DFT results

- BaCu (space group P63/mmc): r2SCAN+rVV10 C_abs/V of a small sphere in water (400–700 nm) 36 μm²/μm³, C_abs/V of a small sphere in water (700–1350 nm) 7.4 μm²/μm³
- Mn2AuGe2 (space group Pmma): DFT (r2SCAN) heat of formation -0.07 eV atom⁻¹
- Rh2TaAl (space group #139): DFT (r2SCAN) Rh-site V_zz -4.11 ×10²¹ V/m², rhodium electric field gradient (EFG) asymmetry parameter 0.00, Ta-site V_zz -1.72 ×10²¹ V/m², tantalum electric field gradient (EFG) asymmetry parameter 0.00, abs(C_Q) for Ta 132 MHz, highest nuclear quadrupole resonance frequency of tantalum 28.2 MHz
- LiPtAl2 (space group Fm-3m): DFT (r2SCAN) bulk modulus 137 GPa